Calculated properties

* BeGeSb$_2$(110) (I$\bar{4}$2d, tetragonal), slab thickness = 8.2 Å: HISS electron affinity 4.6 eV
* GeSiC(100) (I$\bar{4}$m2, tetragonal), slab thickness = 5.0 Å: HSE06 (remark: doubtful: it includes the strain energy of another functional's geometry) surface energy 1.7 J/m²
* Ga$_3$Al$_3$P$_5$As (P2, monoclinic), substitutional Ge impurity at the Al site ($\mathrm{Ge_{Al}}$) (next to 1 As and 3 P), 1 in every 6 substituted: MS0 calculated widest gap near the Fermi level 1.570 eV, calculated gap between filled and empty levels 0.000 eV
* In4GaN5 (R3m), neutral N vacancy (site 1 of 5), 30-atom cell: HSE06 (remark: doubtful) largest spin moment on one atom 0.052 μB
* Hf$_2$Mo$_3$Si$_4$ (P2$_1$/c, monoclinic): HISS density of states within about 0.4 eV of the Fermi level 0.418 states/eV per atom
* KAgSe (P4/nmm), (100) surface, 4.4 Å film: HSE06 calculated band gap 1.3 eV
* Cd$_5$ZnS$_4$Te$_2$ (P3m1, trigonal), substitutional Br impurity at the Te site ($\mathrm{Br_{Te}}$) (site 2 of 2), 1 in every 8 substituted: HSE06 (remark: doubtful: it includes the strain energy of another functional's geometry) substitution energy 0.3 eV
* KMnCl$_3$ (P2$_1$/m, monoclinic), neutral K vacancy ($\mathrm{V_{K}}$), cell size N$_{atoms}$ = 30: HISS (remark: not the ground state) calculated widest gap near the Fermi level 4.313 eV, calculated gap between filled and empty levels 0.432 eV, net spin moment of the cell 29 μB, largest spin moment on one atom 4.513 μB